- Li2AgPSe2S2 (Fmm2, #42): HSE06 (remark: doubtful: it includes the strain energy of another functional's geometry) energy relative to the composition-weighted average of Li2AgPS4 and Li2AgPSe4 in their I-42m forms 4.714 meV per atom